Q: What does r²SCAN molecular dynamics give for the recoil ejection of AlF from the surface of α-Al$_2$O$_3$(0001) slab with O exchanged for 2 F at a density of 5.1 per nm², starting from the clean surface (outward-normal kick to AlF (2× Al-O, 2× Al-F surface bonds, Al at −1.15 Å relative to the highest atom), 1.37 nm² cell area, 0 K, one trajectory, 7.644 eV recoil) (remark: may be off, as the trajectory didn't conserve energy well)?
A: The increase in potential energy at t = 9.29 fs is 1.39 eV, the increase in potential energy at t = 21.17 fs is 3.28 eV, the increase in potential energy at t = 35.74 fs is 4.52 eV, the increase in potential energy at t = 63.8 fs is 5.39 eV, the increase in potential energy at t = 102.75 fs is 5.96 eV and the increase in potential energy at t = 141.75 fs is 5.82 eV.

Task: estimate the r²SCAN molecular dynamics result for one impact of a neutral 5 eV Cl atom on fluorinated monoclinic HfO$_2$($\bar{1}$11) at a coverage of 18.3 F nm⁻² (normal incidence, aimed 0.1 Å from the highest Hf atom, on a line passing 0.54 Å from an F 1.8 Å above the top and 0.10 Å from an Hf at the top, slab at 0 K, depths below the host's highest atom, negative above it) (remark: the total energy wasn't well conserved; one trajectory, not a mean).
Answer: increase in potential energy at t = 104.8 fs 3.30 eV, increase in potential energy at t = 140.8 fs 2.85 eV, increase in potential energy at t = 249.6 fs 2.15 eV, increase in potential energy at t = 363.6 fs 1.84 eV, increase in potential energy at t = 441.6 fs 1.41 eV and increase in potential energy at t = 567.6 fs 1.25 eV

Q: What does r²SCAN molecular dynamics give for one impact of a neutral 25 eV Cl atom on free sheet of graphene (incident along the normal, on a line that passes 1.10 Å from C at the top and 1.11 Å from C at the top, slab at 0 K, depths below the host's highest atom, negative above it) (remark: one trajectory, not a mean)?
A: The increase in potential energy at t = 0.8 fs is -1.13 eV, the increase in potential energy at t = 6 fs is -1.02 eV, the increase in potential energy at t = 11.3 fs is 0.73 eV, the increase in potential energy at t = 17.7 fs is 7.80 eV, the increase in potential energy at t = 23.3 fs is 13.77 eV and the increase in potential energy at t = 26.9 fs is 14.39 eV.

Q: What does r²SCAN molecular dynamics give for one impact of a neutral 25 eV Kr atom on bare (110) face of W (θ$_i$ = 0° from the normal, aim point 0.1 Å off the topmost W, impact parameter b = 0.10 Å (top W) and 1.48 Å (W, 2.1 Å deep), T$_{slab}$ = 0 K, depth = 0 at the topmost host atom, positive downward) (remark: one trajectory, not a mean)?
A: The increase in potential energy at t = 1.3 fs is -0.04 eV, the increase in potential energy at t = 9.8 fs is -0.05 eV, the increase in potential energy at t = 18.4 fs is 0.04 eV, the increase in potential energy at t = 27 fs is 0.85 eV, the increase in potential energy at t = 36.2 fs is 9.51 eV and the increase in potential energy at t = 42.6 fs is 18.61 eV.